Calculated properties

protonolysis reaction MoI$_4$ + HN(CH$_3$)$_2$ → Mo(N(CH$_3$)$_2$)I3 + HI in the gas phase / ωB97X-D3(BJ) / length of the new molybdenum–nitrogen bond in the first reaction product 1.85 Å / Mo–N Mayer bond order in the first product (new bond) 1.22 / Hirshfeld charge q(Mo) in the first product 0.44 e / length of the new hydrogen–iodine bond in the second reaction product 1.61 Å / MBO of the newly formed H–I bond in product 2 0.99
product complex of the gas-phase ligand exchange Mo(N(CH3)2)4 + AlCl3 → Mo(N(CH3)2)3Cl + Al(N(CH3)2)Cl2, singlet spin state / ωB97X-V (remark: spin-contaminated) / interatomic distance R(Mo-N) for the bond cleaved during the reaction 2.34 Å / Mayer bond index of the Mo-N bond that the reaction cleaves 0.39 / interatomic distance R(Al-Cl) for the bond cleaved during the reaction 4.85 Å / Mayer bond index of the Al-Cl bond that the reaction cleaves 0.00 / separation of the molybdenum and chlorine atoms between which the reaction forms a bond 2.38 Å / Mo-Cl Mayer bond order (bond formed by the reaction) 1.02
the gas-phase protolysis Mo(CH2CHCH2)4 + N2H4 → Mo(CH2CHCH2)3(NH2NH) + CH3CHCH2 / ωB97X-D3(BJ) / length of the new molybdenum–nitrogen bond in the first reaction product 2.11 Å / Mo–N Mayer bond order in the first product (new bond) 1.46 / Hirshfeld charge q(Mo) in the first product 0.50 e / length of the new hydrogen–carbon bond in the second reaction product 1.10 Å / MBO of the newly formed H–C bond in product 2 0.96